DFT results

monoclinic hafnia (P2₁/c, monoclinic), Mn_{Hf}, net spin 4 μB at charge -1 and 5 μB at charge -2; HISS (remark: the host also self-traps holes; such values missed their lab check); emission width at 0 K (hole capture at charge -2) 0.53 eV
β-silicon nitride, Os_{Si}, net spin 1 μB at charge +1 and 0 μB at charge 0; hybrid DFT (HSE06) (remark: such values missed their lab check); emission width at 0 K (electron capture at charge +1) 0.50 eV; emission width at 0 K (hole capture at charge 0) 0.49 eV
4H-SiC (P63mc), vacancy of C next to a vacancy of C, on the quasi-cubic site of C and the quasi-cubic site of C, net spin 0 μB at charge 0 and 1 μB at charge -1; DFT (r2SCAN) (remark: such values missed their lab check); emission width at 0 K (hole capture at charge -1) 0.35 eV